Computed values

## CaIrO3 (Cmcm), fluorine substitutional on oxygen (F_O) (5-fold site), 1-in-18 replacement
DFT (r2SCAN) results
a-axis length: 3.189 Å
b-axis lattice constant: 9.765 Å
unit-cell parameter c: 7.305 Å
average of the 2 shortest interatomic distances from the doping site: 2.182 Å
change in cell volume per atom: 0.558 %

## OSSr2(11-20) surface (R-3m), 5.9 Å thick
HSE06@PBE results
E_vac − E_VBM: 4.7 eV